Simulation summary

Cl_Cu at the (211) twin boundary in θ-CuAl2, 1.36 solute atoms/nm² | RPBE (remark: not checked against measurements; may include another fault beside the boundary) | segregation energy from the same sort of site in bulk CuAl2 (negative if bound) (most stable site) -0.67 eV